According to MACE-MPA-0 (machine-learned potential), Ga substituting for Al in Cu3AlTe4 in P-43m (1 in 4) has a substitution energy of 0.64 eV.
According to GGA-PBEsol, a Pt atom occupying an Au lattice site (site 1 of 2) in AuCuSn2 in P-1, triclinic (1 of 6 replaced) has a substitution energy of -0.81 eV.
At the HSE06 level, an In atom occupying a Ti lattice site in pseudobrookite-type magnesium dititanate (1 of 12 replaced) shows a substitution energy of 7.82 eV.
At the optB86b-vdW level, Rh substituting for Mo (site 1 of 2) in MoN in P63/mmc (1 in 16) (remark: doubtful: it includes the strain energy of another functional's geometry) shows a substitution energy of 2.09 eV.
At the r²SCAN level, a Mo atom occupying an In lattice site in CuInTe2 (copper indium telluride) in I-42d, tetragonal (1 of 8 replaced) shows a substitution energy of 2.65 eV.
According to HSE06, a Zn atom occupying a Pd lattice site in Nb2Pd4InGa in Pmmm, orthorhombic (1 of 16 replaced) (remark: doubtful: it includes the strain energy of another functional's geometry) has a substitution energy of 1.06 eV.
According to GGA-PBEsol, Cl substituting for Te in Ga4SnSb2Te in I-42m (1 in 4) (remark: doubtful) has a substitution energy of 0.37 eV.
At the PET-OMat-S (machine-learned potential) level, a Ge atom occupying a P lattice site (site 1 of 3) in In6N2P3As in P3m1, trigonal (1 of 9 replaced) shows a substitution energy of 1.48 eV.
At the LDA level, a Sb atom occupying a P lattice site in MgPt5P in P4/mmm, tetragonal (1 of 4 replaced) (remark: doubtful: it includes the strain energy of another functional's geometry) shows a substitution energy of 2.31 eV.
At the HSE06 level, a Sn atom occupying an In lattice site in Ag5In in R3m, rhombohedral (1 of 4 replaced) shows a substitution energy of 0.28 eV.
According to r²SCAN, O substituting for N in Mo3Pd2N in P4132 (1 in 4) has a substitution energy of -0.96 eV.
At the PET-OMat-S (machine-learned potential) level, B substituting for C in Zr8C3N4O in R-3m (1 in 6) shows a substitution energy of 0.85 eV.